First-principles data

PtCu₆ (#148) by MACE-MPA-0 (machine-learned potential) => volume 12.6 Å³ per atom
Y₂Sc₃InN₆ (#47), Cd_In defect, 1 in every 4 substituted by hybrid DFT (HSE06) (remark: doubtful: it includes the strain energy of another functional's geometry) => substitution energy 1.74 eV
rock-salt HfC, Bi_Hf defect, 1 in every 16 substituted by r²SCAN+SOC => substitution energy 8.79 eV
Sr₂Ga₂Ge(010) surface (#12), 8.4 Å thin film by vdW-DF-cx (remark: doubtful: it includes the strain energy of another functional's geometry) => surface energy 0.91 J/m²
Ir2In5, (001) film, about 11 Å thick by HISS => work function 4.14 eV
Sn3Sb2Se6 (P-31m), Al substituting for Sn (site 2 of 2), 1 in 9 by DFT (PBEsol) (remark: doubtful) => density of states within about 0.4 eV of the Fermi level 0.254 states/eV per atom
Sr₂PdGe₂(010) surface (#12), 8.8 Å thin film by DFT (r2SCAN) => work function 2.92 eV
IrAl₃(100) surface (#136), 6.5 Å thin film by DFT (r2SCAN) => work function 4.44 eV
SrMg₂Ir₂, thin film exposing the (100) face, film thickness ~11 Å, plane indexed on the ordered lattice, Ru replacing the outermost Ir atoms by DFT (PBEsol) => work function 3.71 eV
Y₂Ir₃Ga (#166), Ga_Ir× defect, periodic cell with 24 atoms by DFT (LDA) (remark: doubtful: the average over energy may be far from the value at the Fermi level itself, and can even change the other way) => density of states within about 0.4 eV of the Fermi level 0.566 states/eV per atom
Pt2AuCu5 (I4/mmm), Pd substituting for Cu (next to 8 Cu and 4 Pt), 1 in 20 by DFT (r2SCAN) => substitution energy -0.11 eV
TiCoGe(100) surface (#62), 12.3 Å thin film by DFT (LDA) => calculated band gap 0.00 eV
Pb₂AuI₇ (#2) by hybrid DFT (HSE06) => calculated gap between filled and empty levels 1.570 eV
In₂PbMnCl₆ (#148) by DFT (r2SCAN) => largest spin moment on one atom 4.505 μB
Pd2AgZn (Fm-3m), neutral Pd-on-Ag antisite, 32-atom cell, from the pure elements by PET-OMAD-S (machine-learned potential) => formation energy 0.05 eV
SrMg₂Ag₄, thin film exposing the (100) face, film thickness ~11 Å, plane indexed on the ordered lattice, Zn replacing the outermost Ag atoms by DFT (LDA) => calculated band gap 0.00 eV